DFT results

With DFT-HSE06, we obtain for Cd5Zn3Na2P2As4 (Fmm2) a formation energy per atom of -0.20 eV/atom.
Calculations on BiPb4SbBr2 (P2/m) with vdW-DF2 yield a formation energy per atom of -0.50 eV/atom.
Calculations on Au3Nb5 (P4/mmm) with DFT-HSE06 yield a formation energy per atom of -0.12 eV/atom.
With MACE-MPA-0 (machine-learned potential), we obtain for InIrBa2O6 (C2/m) a formation energy per atom of -1.94 eV/atom.
With DFT (LDA), we obtain for PtCoFe2 (P-6m2) (remark: doubtful: it includes the strain energy of another functional's geometry) a formation energy per atom of 0.10 eV/atom.
Calculations on Sn2MgPbSeS3 (Cm) with DFT-r2SCAN (remark: doubtful: it includes the strain energy of another functional's geometry) yield a formation energy per atom of -0.74 eV/atom.
Calculations on Al4Ni2IrCu (Pmm2) with TPSS (remark: doubtful: it includes the strain energy of another functional's geometry) yield a formation energy per atom of -0.62 eV/atom.
Calculations on MoV2Se6 (P1) (chemically ordered, P1) with DFT-r2SCAN (remark: doubtful: it includes the strain energy of another functional's geometry) yield a formation energy per atom of -0.72 eV/atom.